crystal & case & method & remark & ALD window lower temperature limit, 50–400 °C scan [°C] \\
\hline
MoCp2H2/N₂O thermal ALD process for Mo on Mo(110) & doses: 10 Pa for 2 s then 100 Pa for 10 s, with 5 s purges & a mean-field microkinetic model on rev-vdW-DF2 (worse than guessing on published processes) & this model missed its lab check; the model has no sink for the precursor's carbon, so any that stays limits growth; saturation is unsure, as dense layers rebuild the surface; rests on which adsorbates are assumed to crowd each other; the precursor may go on decomposing, so the real window may end far lower; the film may be impure & 375 \\